Computed values

We ran HISS on Pd2AuIn4 [C2/m] and found that its cell volume per atom is 22 Å³/atom.
When SnTiS2Se2 [Pm] (at 6 gigapascals) is calculated with rVV10, the lowest ω_opt(Γ) (< 0 if imaginary) is 64.42 cm⁻¹.
We ran HISS on CaCo2SiPb [I4mm] (remark: without LO-TO splitting) and found that its maximum zone-center phonon frequency (no LO-TO splitting) is 429 cm⁻¹.
When Hf2S [P63/mmc] (-1.5% isotropic strain within the (0001) plane) is calculated with DFT (r2SCAN), the strain energy is 6.985 meV/atom and the half-trace of the in-plane stress tensor (compression negative) is -3.754 GPa.